[r2SCAN+SOC] orthorhombic Sn3In5Au2Cu2 in Fmm2: DOS near EF (about ±0.4 eV) = 0.313 states/eV per atom